DFT results

Q: What does r2SCAN + transition-state theory give for hydrogen interstitial (H_i) in amorphous In-Ga oxide with In:Ga = 1:1 (180-atom sample no. 6) (remark: a learned potential made the glass; the activation energy is too high, to judge by measurements)?
A: The log10 of the defect diffusion coefficient in cm²/s for charge state +1 at 100 °C is -19.8, the log10 of the defect diffusion coefficient in cm²/s for charge state +1 at 200 °C is -15.8, the log10 of the defect diffusion coefficient in cm²/s for charge state +1 at 300 °C is -13.2 and the log10 of the defect diffusion coefficient in cm²/s for charge state +1 at 400 °C is -11.4.

Task: estimate the DD-PBE0 + transition-state theory with r2SCAN prefactors result for oxygen vacancy in amorphous mixed In–Zn oxide, metal ratio In:Zn = 1:2 (156-atom sample no. 2) (remark: a learned potential made the glass; not checked against measurements; corrected for the glass's own relaxation).
Answer: trap-limited defect diffusivity at 300 °C as log10(D in cm²/s), E_F at the CBM, trapping in charge state 0 -10.7 and trap-limited defect diffusivity at 400 °C as log10(D in cm²/s), E_F at the CBM, trapping in charge state 0 -9.2

Q: What does HSE06 + transition-state theory with r2SCAN prefactors give for missing oxygen atom in an amorphous InGaZnO4 network quenched at 3 K/ps (168-atom sample no. 6) (remark: a learned potential made the glass; not checked against measurements)?
A: The log10 of the defect diffusion coefficient in cm²/s for charge state +2 at 100 °C is -20.8, the log10 of the defect diffusion coefficient in cm²/s for charge state +2 at 200 °C is -16.7, the log10 of the defect diffusion coefficient in cm²/s for charge state +2 at 300 °C is -14.0 and the log10 of the defect diffusion coefficient in cm²/s for charge state +2 at 400 °C is -12.2.

Task: estimate the DD-PBE0 + transition-state theory with r2SCAN prefactors result for interstitial H in amorphous In-Ga-Zn-O with an In:Ga:Zn atomic ratio of 2:1:3 (mean over samples) (remark: a learned potential made the glass; the activation energy is too high, to judge by measurements).
Answer: trap-limited defect diffusivity at 100 °C as log10(D in cm²/s), E_F at the CBM, trapping in charge state -1 -19.5, trap-limited defect diffusivity at 200 °C as log10(D in cm²/s), E_F at the CBM, trapping in charge state -1 -15.6, trap-limited defect diffusivity at 300 °C as log10(D in cm²/s), E_F at the CBM, trapping in charge state -1 -13.1 and trap-limited defect diffusivity at 400 °C as log10(D in cm²/s), E_F at the CBM, trapping in charge state -1 -11.3